HfGeBr6 (R3), gap: HSE06, wavelength: 201, period: 104, width: 31, height: 156 by Meep, on r²SCAN with the gap of HSE06 -> wire-grid polarisation extinction ratio for 201 nm light 44.1 dB, transmission of the wire grid at 201 nm 28 %
Ga4Sb3P (I-42m) by HSE06 -> calculated min. direct gap 1.05 eV
BiMn2O5 (Pbam), temperature: 300, mass of: Bi, mass: 137.3 by Boltzmann equation in r²SCAN+U, with Bi's mass set to 137.3 (remark: without scattering by spins) -> r2SCAN+U phonon thermal conductivity in the b direction at room temperature from the Boltzmann transport equation with one element's atomic mass changed 5.70 W/(m K), r²SCAN+U Boltzmann transport lattice thermal conductivity κ_lat along c at room temperature with one element assigned a different mass 6.83 W/(m K)
SrTa2Si4O14 (Cm) by r²SCAN -> calculated density 4.36 g/cc, energy relative to competing phases 32 meV/atom, E_coh 6.73 eV per atom